1. LuTa₂Ru₃ in P4/mmm: optB88-vdW (remark: doubtful: it includes the strain energy of another functional's geometry) heat of formation -0.48 eV per atom
2. Y₂FeZnC in P4/mmm, under uniaxial strain of +3.6% in the [110] direction: r2SCAN meta-GGA cell volume per atom 18.1 Å3/atom
3. HfSi2GeO8 in Cmm2: TPSSh calculated Eg^dir 3.955 eV
4. Ta₂MoSi₆ in C222: HSE06 hybrid DFT calculated energy band gap 0.00 eV